Task: estimate the PBEsol result for the band of the bend of OH bonded to Si (mixed with the motion of the slab's own bonds; the lower in wavenumber of 2 such; one mode per cell) at the reacting site after the step Mo(CO)6 → Mo(CO)5* + CO on α-cristobalite SiO2(101) surface with 4.9 single silanol groups per nm² (1.6 nm² supercell) (remark: such values missed their lab check in r2SCAN+rVV10; the product may have lower forms; less sure, as it couples to atoms that were held).
Answer: harmonic frequency ω 811 cm-1